First-principles data

Q: What does DFT (r2SCAN) give for rock-salt PrO?
A: The Im ε_inter at ħω = 0.5 eV is 0.00, the Im ε_inter at ħω = 0.75 eV is 0.05, the Im ε_inter at ħω = 1 eV is 0.70, the Im ε_inter at ħω = 1.25 eV is 1.5, the Im ε_inter at ħω = 1.5 eV is 1.8 and the Im ε_inter at ħω = 2 eV is 1.7.